{"formula": "Ca3PdIn3Ge2", "sg": "P31m", "case": "neutral vacancy on the Ge sublattice, 27-atom supercell, referenced to the pure elements", "xc": "PET-MAD-S 1.6 (machine-learned potential)", "formation energy [eV]": 1.3}
{"formula": "CsRbHgSn", "sg": "Amm2", "case": "neutral vacancy on the Hg sublattice, 32-atom supercell, referenced to the pure elements", "xc": "LDA", "remark": "doubtful: it includes the strain energy of another functional's geometry", "formation energy [eV]": 1.2}
{"formula": "Si8C7Ge", "sg": "F-43m", "case": "neutral Si antisite on the C site (site 1 of 2), 64-atom supercell, referenced to the pure elements", "xc": "MACE-MPA-0 (machine-learned potential)", "formation energy [eV]": 2.2}
{"formula": "La2YSb2", "sg": "P4/mbm", "case": "neutral La vacancy, 30-atom cell, from the pure elements", "xc": "r²SCAN+SOC", "remark": "doubtful: it includes the strain energy of another functional's geometry", "formation energy [eV]": 2.1}
{"formula": "InGa6As4Sb3", "sg": "P1", "case": "neutral Sb vacancy (site 1 of 3), 28-atom cell, from the pure elements", "xc": "LDA", "remark": "doubtful: it includes the strain energy of another functional's geometry", "formation energy [eV]": 2.8}
{"formula": "In6GaSb7", "sg": "P1", "case": "neutral Li interstitial defect, 28-atom supercell, referenced to the pure elements", "xc": "r2SCAN", "remark": "doubtful: it includes the strain energy of another functional's geometry", "formation energy [eV]": -0.3}
{"formula": "NbWS3Se", "sg": "Pm", "case": "neutral vacancy on the Nb sublattice, 36-atom supercell, referenced to the pure elements", "xc": "rVV10", "formation energy [eV]": 5.9}
{"formula": "Ba3VO5", "sg": "I4/mcm", "case": "neutral vacancy on the Ba sublattice (10-fold site), 36-atom supercell, referenced to the pure elements", "xc": "HSE06", "formation energy [eV]": 2.8}
{"formula": "TaNb2N3", "sg": "Imm2", "case": "neutral vacancy on the N sublattice (site 2 of 4), 24-atom supercell, referenced to the pure elements", "xc": "optB88-vdW", "remark": "doubtful: it includes the strain energy of another functional's geometry", "formation energy [eV]": 5.0}
{"formula": "Ni3GeSi2", "sg": "P2_1/m", "case": "neutral Ge antisite on the Ni site (next to 1 Ge, 4 Ni and 5 Si), 24-atom supercell, referenced to the pure elements", "xc": "TM", "remark": "doubtful: it includes the strain energy of another functional's geometry", "formation energy [eV]": 3.3}
{"formula": "Pb7S5Se2", "sg": "P-1", "case": "neutral Pb interstitial, 28-atom supercell, referenced to the pure elements", "xc": "LDA", "remark": "doubtful: it includes the strain energy of another functional's geometry", "formation energy [eV]": 2.2}
{"formula": "AuCu3Sn2Bi2", "sg": "P3m1", "case": "neutral Bi vacancy (next to 3 Au and 3 Cu), 32-atom cell, from the pure elements", "xc": "PET-OMat-S (machine-learned potential)", "formation energy [eV]": 0.7}
{"formula": "La2SnI2", "sg": "P-3m1", "case": "neutral Ar interstitial defect, 35-atom supercell, referenced to the pure elements", "xc": "rVV10", "formation energy [eV]": 0.8}
{"formula": "YSc4AlN6", "sg": "P3m1", "case": "neutral Y antisite on the Al site, 48-atom supercell, referenced to the pure elements", "xc": "r²SCAN+D3(BJ)-ATM", "formation energy [eV]": -0.3}
{"formula": "La6Ga2NO", "sg": "Fm-3m", "case": "neutral La interstitial, 30-atom supercell, referenced to the pure elements", "xc": "MS1", "remark": "doubtful: it includes the strain energy of another functional's geometry", "formation energy [eV]": 2.8}
{"formula": "Ca2Mg3Ga", "sg": "R-3m", "case": "neutral Ga antisite on the Mg site, 24-atom supercell, referenced to the pure elements", "xc": "r2SCAN", "formation energy [eV]": -0.7}
{"formula": "ScIn2CrS6", "sg": "R3", "case": "neutral Li interstitial defect, 40-atom supercell, referenced to the pure elements", "xc": "r²SCAN+rVV10", "formation energy [eV]": -1.2}
{"formula": "HfPtGe", "sg": "P31m", "case": "neutral H interstitial defect, 27-atom supercell, referenced to the pure elements", "xc": "revTPSS", "remark": "doubtful: it includes the strain energy of another functional's geometry", "formation energy [eV]": 0.5}
{"formula": "beta1-potassium hexafluorouranate(IV)", "case": "neutral vacancy on the F sublattice (5-fold site), 27-atom supercell, referenced to the pure elements", "xc": "r2SCAN", "remark": "doubtful: it includes the strain energy of another functional's geometry", "formation energy [eV]": 4.6}
{"formula": "TaNb2C3", "sg": "C2/m", "case": "neutral vacancy on the Nb sublattice (site 1 of 3), 36-atom supercell, referenced to the pure elements", "xc": "r2SCAN", "formation energy [eV]": 4.1}
{"formula": "Fe2Ni9Cu", "sg": "P4/mmm", "case": "neutral H interstitial defect, 48-atom supercell, referenced to the pure elements", "xc": "BEEF-vdW", "remark": "doubtful: it includes the strain energy of another functional's geometry", "formation energy [eV]": 0.4}
{"formula": "KMg4Sb3", "sg": "P4/mmm", "case": "neutral Sb antisite on the Mg site, 32-atom supercell, referenced to the pure elements", "xc": "r2SCAN", "remark": "doubtful", "formation energy [eV]": 2.2}
{"formula": "NbGeAs", "sg": "P4/nmm", "case": "neutral Nb antisite on the Ge site, 24-atom supercell, referenced to the pure elements", "xc": "PET-MAD-S 1.6 (machine-learned potential)", "formation energy [eV]": 2.0}
{"formula": "Zn6S5Se", "sg": "C2", "case": "neutral Se interstitial, 36-atom supercell, referenced to the pure elements", "xc": "r2SCAN", "formation energy [eV]": 2.9}